chalcopyrite ZnGeP2 by mBEEF => formation energy -0.25 eV per atom; vs experiment: formation enthalpy = -0.251 eV/atom
La2RhAu3Zn4 (space group P-4m2) by HISS => density of states within about 0.4 eV of the Fermi level 0.449 states/eV per atom